Simulation summary

Crystal	System	Theory	Remark	Result
gallium(III) phosphide	Si–O complex (Si_Ga–O_P), charge +1, spin 1/2, about Cs symmetry, nucleus: O with 1 Si at 1.64 Å and 1 Ga at 2.00 Å, part of the defect, 2.96 Å from the atom with the most spin	HSE06	this charge is never the stable one	net p spin on the atom (in its PAW sphere) 0.019 electrons
fluorinated bixbyite Y2O3(111), F areal density 3.1 × 10¹⁴ cm⁻²	reaction Y* + F* + CH3OH(g) → Y(OCH3)* + HF(g) at a top Y atom (originally bonded to 3 O and 3 F), cell area 1.94 nm²	rev-vdW-DF2//r2SCAN+rVV10	not checked against measurements	reaction energy of the ligand's uptake 0.51 eV
B substituted at the W position in non-crystalline W39Si23N38	averaged over sites	RPBE on r2SCAN geometries	not checked against measurements; a learned potential made the glass; some hops differ from the host atom's; only 1 site gave a value; sites were chosen for an easy hop of the host's atom	binding energy to a neighbouring W vacancy (positive if they attract) 0.23 eV; activation energy of the vacancy hop relative to W's own (barrier difference less binding) -0.18 eV
bare cubic TaN(100), distorted	Cl atom (bonded to Ta) of intact adsorbed TaCl5, coverage 0.65 per nm²	r2SCAN ΔSCF on r2SCAN+rVV10 geometries	not checked against measurements; the thin slab distorts; the surface is metastable, as it has a lower form; the slab is probably too thin, so it may be 0.4 eV off; a charge-transfer final state, so the main line may lie higher	core-level Cl 2p3/2 binding-energy shift (relative to Cl bonded to Ta in gaseous TaCl5, a mean over 5 such atoms, after adding the adsorbate-free surface's work function) -4.96 eV; final-state (screening) part of the Cl 2p3/2 shift (relative to Cl bonded to Ta in gaseous TaCl5, a mean over 5 such atoms, after adding the adsorbate-free surface's work function) -1.68 eV